bilayer of α-In2Se3 (fourfold side up) on α-In2Se3 (fourfold side down) in AbBcA AcBbA stacking, at +2% biaxial strain, sites lettered from the bottom, anions in capitals
functional: DFT-LDA
remark: not checked against measurements
energy relative to AbBcA BaCcB stacking: 117.34 meV per unit cell
interlayer spacing between the facing atomic planes: 3.732 Å